When Ba2LaAl3 [P63/mmc] is calculated with GGA-PBE, the magnetic moment is 0.0 μ_B/atom.
We ran r²SCAN on Sr2CuIrO6 [I4/m, No. 87] and found that its average volume per atom is 12 Å³ per atom.
When BaMg2Sb2 [P-3m1, No. 164] is calculated with r2SCAN+rVV10, the magnetic moment is 0.0 μ_B/atom.
We ran GGA-PBEsol on NaLa3CdO6 [R-3c, No. 167] (compare: mixture) and found that its V_PBEsol is 14.61 Å³ per atom and its E_f (PBEsol) is -2.710 eV atom⁻¹.
When Zr3Ta2Ge3B [P6_3/mcm, No. 193] is calculated with a learned potential, which relaxed it where DFT didn't, the MLFF-relaxed volume is 16.47 Å³ per atom, the formation energy from geometry optimization with a machine learning interatomic potential alone is -0.808 eV atom⁻¹ and the MLIP E_hull (MLIP-relaxed structure) is 37 meV/atom.
When double half-Heusler Ti2FeNiSb2 [I-42d] is calculated with GGA-PBE, the magnetic moment is 0.0 μ_B/atom.
We ran r2SCAN+U on Ca4Co4O9 [P2/m, No. 10] and found that its mass density is 4.13 g/cm³.
When layered lithium chromite [R-3m, No. 166] (double counting: following, kelvin: 600) is calculated with PBEsol+DMFT at 600 K, the magnetic-ion contribution to the states at the poorer edge of the DMFT gap (0 if there is no gap or a wide band sets it) is 80 %.
In experiments on LiBO2 (P21/c), the formation enthalpy is -246.7 kcal/mol (298 K). We ran r2SCAN+rVV10 on α-lithium metaborate and found that its formation energy per atom is -2.6 eV atom⁻¹.
We ran r2SCAN+U on Ca4MnO5 [Cm, No. 8] and found that its magnetic moment is 0.0 μ_B/atom.
When ScOsGaAl [P4/nmm, No. 129] is calculated with r²SCAN, the calculated band gap is 0.0 eV.
We ran GGA-PBE on LaCo2 [P6/mmm, No. 191] and found that its mass density is 7.38 g/cm³, its energy relative to the most stable decomposition products is 20 meV/atom, its energy of cohesion is 4.82 eV atom⁻¹ and its DOS at EF is 1.23 per eV per atom.
When VMnCoB2 [Imm2, No. 44] is calculated with r²SCAN, the formation energy per atom is -0.5 eV atom⁻¹.
We ran r2SCAN+D3 on yttrium oxide bromide [I4/mmm, No. 139] and found that its magnetic moment is 0.0 μ_B/atom.
When YGa(BO3)2 [R-3] is calculated with r²SCAN, the K0 is 177 GPa.
We ran r2SCAN+U on Nb2VO6 [P2_1/c, No. 14] and found that its magnetic moment is 0.0 μ_B/atom.